{"formula": "ScAgSe₂", "sg": "P2₁2₁2₁, No. 19", "xc": "r2SCANh, of the electrons alone, at long wavelengths", "linear birefringence": 0.112, "RI": 2.943}
{"formula": "OsTaTe₄", "sg": "Pmn2₁, No. 31", "xc": "r2SCAN+rVV10", "atomic volume [Å³/atom]": 26.1}